Calculated properties

According to PBE0-D3(BJ)//ωB97X-D3(BJ), the gas-phase ion-pair formation e⁻ + Ti(OMe)4(SMe2) → Ti(OMe)3(SMe2)⁺ + OCH3⁻ + e⁻ (remark: not checked against measurements) has a minimum energy thermochemically required for the reaction at 0 K of 7.28 eV.
At the r²SCAN level, heavily lead-doped β-Ga2O3 (C2/m) with dopants occupying 8.33% of the gallium sites (3.2×10²¹ atoms/cm³) (periodic array of neutral dopants, site beside 6 O, at the undoped r2SCAN lattice, site symmetry m, no spin-orbit coupling) (remark: not checked against measurements; its carriers are neither clearly free nor bound) shows a calculated ⟨E⟩ − Ev of the majority-spin impurity band in the bandgap of 2.32 eV, a calculated onset of the in-gap majority-spin impurity band (VBM set to zero) of 1.63 eV, a calculated majority-spin in-gap impurity band maximum above the valence band edge of 2.52 eV, an in-gap impurity band filling (majority spin) of 92 %, a degree of localisation on Pb of the majority-spin impurity band in the gap of 38 % and a contribution from the neighbours of Pb to the impurity band in the band gap (majority spin) of 50 %.
According to LAK on r²SCAN geometries, an In atom (bonded to 6 O; to 5 O without the defect; 2.81 Å from the defect) at an O vacancy holding two H (charge +2; as one H on metal and a hydroxyl; the missing O was bonded to 2 In and 1 Zn; nearest metals In at 1.8 Å, Zn at 2.5 Å, Zn at 2.7 Å, In at 2.8 Å and Zn at 3.2 Å) in amorphous oxide with a metal composition of In:Ga:Zn = 2:1:2 (remark: such values missed their lab check, which had only other elements; a learned potential made the glass; the structure isn't a minimum in HSE06; includes a lasting rearrangement of the glass) has a C_Q(¹¹⁵In) of 316 MHz.
At the r²SCAN level, a Zn atom (bonded to 3 O and 1 H; to 4 O without the defect; 1.68 Å from the defect) at interstitial H (charge -1; as H on metal; nearest metals Zn at 1.7 Å, Zn at 1.7 Å, Zn at 2.6 Å, In at 2.6 Å and In at 3.3 Å) in amorphous In-Zn oxide (In:Zn = 1:5) (remark: such values missed their lab check; a learned potential made the glass; usually not the lowest form at this charge) shows an electric quadrupole interaction constant C_Q(⁶⁷Zn) of 10.3 MHz and a η (EFG) of 0.36.